formula  symmetry  system  method  remark  top optical phonon [cm⁻¹]
Pt₂InP  Pmn2₁  -  PET-OMAD-S (machine-learned potential)  without LO-TO splitting  400
InZnAs  F-43m  -  PBE+D3(BJ)  without LO-TO splitting  136
In3GaSe3S  P3m1  +2.4% biaxial strain in the (0001) plane, other dimensions held  PET-OMat-S+D3(BJ) (machine-learned potential)  without LO-TO splitting  260
CsNdTi₂O₆  P4/mmm  -  SevenNet-0 (machine-learned potential)  without LO-TO splitting  701
Ge4S2SeTe  Pm  -  LDA  without LO-TO splitting  281
wolframite-type ScTaO4  P2/c  -4.5% biaxial strain in the (001) plane  r2SCAN  without LO-TO splitting  887
LaBiGa₂O₆  R32  -  MACE-MPA-0 (machine-learned potential)  without LO-TO splitting  632
WSSe  -  sheet, +3% biaxial strain in its plane  PBEsol  without LO-TO splitting  406